Simulation summary

HI on Al/Ni-terminated NiAl(110) with 10.7 preadsorbed O atoms/nm², cell cross-section 0.94 nm^2 by rev-vdW-DF2 (remark: the surface itself rearranges; an adsorbed state may be short-lived) → adsorbate I–H bond length 1.64 Å
HI_ad on the Si-terminated (112) facet of tetragonal MoSi2 in the presence of 7.3 preadsorbed silicon atoms per nm², cell cross-section 1.24 nm^2 by rev-vdW-DF2 (remark: an adsorbed state may be short-lived; the search may have missed a lower arrangement of the layer) → adsorbate I–H bond length 1.77 Å
HI adsorbed on Si-terminated CoSi2(111) precovered with 7.2 I per nm², 1.12 nm² cell by rev-vdW-DF2 → adsorbate I–H bond length 1.67 Å
HI on the Al-terminated (110) surface of Al3Ta by rev-vdW-DF2 (remark: some starts fell apart, so it may be short-lived) → adsorbate I–H bond length 1.65 Å